Calculated properties

* NiZnGa (Pnma): DFT-r2SCAN net magnetic moment 0.00 μB/atom
* BaMg$_{12}$ (I4/mmm): r²SCAN+rVV10 net magnetic moment 0.00 μB/atom
* YRu$_2$CP (Cmcm): r²SCAN+rVV10 net magnetic moment 0.00 μB/atom
* Ba$_{15}$Cu$_8$CoO$_{24}$ (P1): r²SCAN+U net magnetic moment 0.00 μB/atom
* monoclinic Nb$_6$C$_5$: DFT-r2SCAN net magnetic moment 0.00 μB/atom
* TiV5C4 (C2/m): DFT-r2SCAN (remark: the magnetic order is undecided) net magnetic moment 0.04 μB/atom
* rocksalt indium nitride (Fm$\bar{3}$m): r²SCANh net magnetic moment 0.00 μB/atom
* Sc3TiN4 (Cmmm): r²SCAN+rVV10 net magnetic moment 0.00 μB/atom